Computed values

Calculations on gaseous SOF4 (name: thionyl tetrafluoride) with ωB97M-V//ωB97X-D3(BJ) yield an electron affinity (adiabatic) of 2.40 eV.
With B2GP-PLYP-D3(BJ)//ωB97X-D3(BJ), we obtain for gaseous Zr(OMe)3(SMe) (name: (methanethiolato)trimethoxozirconium) (remark: not checked against measurements; the ion is at best metastable; a dipole-bound anion wouldn't show in this basis) an electron affinity (adiabatic) of -0.20 eV.
Calculations on gaseous SiH2F2 (name: difluorosilane) with PBE0-D3(BJ)//ωB97X-D3(BJ) (remark: this method's mean absolute error is over its lab check's limit; the ion is at best metastable) yield an electron affinity (adiabatic) of -0.67 eV.
Calculations on gaseous SnMe3(OSiMe3) (name: trimethyl(trimethylsiloxo)tin) with B2GP-PLYP-D3(BJ)//ωB97X-D3(BJ) (remark: not checked against measurements; the ion is at best metastable) yield an electron affinity (adiabatic) of -0.24 eV and a vertical detachment energy (VDE) of the anion of 1.54 eV.
With r2SCAN-D4//ωB97X-D3(BJ), we obtain for gaseous HO2 (name: hydroperoxyl radical) (remark: this method's mean absolute error is over its lab check's limit) an electron affinity (adiabatic) of 0.76 eV.
With r2SCAN-D4//ωB97X-D3(BJ), we obtain for gaseous Co(acac)2 (name: bis(acetylacetonato)cobalt) (remark: not checked against measurements; the double hybrid and the other functionals disagree; a ground state's spin is unsure) an electron affinity (adiabatic) of 0.45 eV and a vertical detachment energy (VDE) of the anion of 1.05 eV.
With ωB97M-V//ωB97X-D3(BJ), we obtain for gaseous SnMe3(OH) (name: hydroxotrimethyltin) (remark: not checked against measurements; the ion is at best metastable) an electron affinity (adiabatic) of -0.40 eV and a vertical detachment energy (VDE) of the anion of 1.05 eV.
With PBE0-D3(BJ)//ωB97X-D3(BJ), we obtain for gaseous Al(O2CH)3 (name: tris(formato)aluminium) (remark: not checked against measurements; the ion is at best metastable) an electron affinity (adiabatic, anion rearranged) of 0.00 eV and a vertical detachment energy of the rearranged anion of 2.60 eV.
Calculations on gaseous ZnCl(NHMe2) (name: chloro(dimethylamine)zinc) with ωB97M-V//ωB97X-D3(BJ) (remark: not checked against measurements) yield an electron affinity (adiabatic, anion in loosely held pieces) of 1.75 eV.
Calculations on gaseous SiCl2(dmae) (name: dichloro(2-dimethylaminoethoxo)silicon) with ωB97M-V//ωB97X-D3(BJ) (remark: not checked against measurements) yield an electron affinity (adiabatic, anion in loosely held pieces) of 2.31 eV.
With ωB97M-V//ωB97X-D3(BJ), we obtain for gaseous TiCl2(acac) (name: (acetylacetonato)dichlorotitanium) (remark: not checked against measurements; a ground state's spin is unsure; spin-contaminated) an electron affinity (adiabatic) of 1.44 eV.
Calculations on gaseous C2F3Br (name: bromotrifluoroethylene) with PBE0-D3(BJ)//ωB97X-D3(BJ) (remark: not checked against measurements) yield an electron affinity (adiabatic) of 0.66 eV and a vertical detachment energy (VDE) of the anion of 3.01 eV.
With PBE0-D3(BJ)//ωB97X-D3(BJ), we obtain for gaseous AlH3(PMe3) (name: trihydrido(trimethylphosphine)aluminium) (remark: not checked against measurements; the ion is at best metastable; a dipole-bound anion wouldn't show in this basis) an electron affinity (adiabatic, anion in loosely held pieces) of -0.48 eV.
Calculations on gaseous AsH2(NMe2) (name: (dimethylamino)arsine) with PBE0-D3(BJ)//ωB97X-D3(BJ) (remark: not checked against measurements; the ion is at best metastable) yield an electron affinity (adiabatic) of -0.63 eV and a vertical detachment energy (VDE) of the anion of 0.46 eV.
With PBE0-D3(BJ)//ωB97X-D3(BJ), we obtain for gaseous CH2 (name: methylene) (remark: this method's mean absolute error is over its lab check's limit) an electron affinity (adiabatic) of 0.54 eV.
Calculations on gaseous TiClBr (name: bromochlorotitanium) with PBE0-D3(BJ)//ωB97X-D3(BJ) (remark: not checked against measurements; a ground state's spin is unsure; the ion may have a lower form) yield an electron affinity (adiabatic) of 1.42 eV and a vertical detachment energy (VDE) of the anion of 1.64 eV.